| Formula | Case | Functional | Remark | E_slab+ads − E_slab − E_ads,free [eV] |
|---|---|---|---|---|
| iPrOH adsorbed on bare α-quartz SiO2(0001), closed by siloxane bridges | coverage 0.70 per nm², intact | r2SCAN+rVV10 | not checked against measurements | -0.33 |